Calculated properties

Q: What does r2SCAN give for HgTaS<sub>2</sub> (mercury tantalum sulfide) (Pmc2<sub>1</sub>) (wavelength: 1425, thickness: 10)?
A: The a* is 5, the color coordinate b* is -7, the chroma √(a*² + b*²) is 9, the total solar absorptance of a smooth, flat surface is 62 %, the visible light transmittance of a film 10 nm thick is 70 % and the hyperbolic window width ΔE is 0.96 eV.